Simulation summary

[r²SCAN] TlPuO5C (P63/mmc, No. 194): theoretical band gap = 2.1 eV
[r2SCAN+rVV10] C4H2Cl2N2 (P21/c, No. 14): electron mass (along b) = 4.4 m_e, electron mass (at 14° from [10−1]) = 5.3 m_e, electron mass (at 18° from [101]) = 10 m_e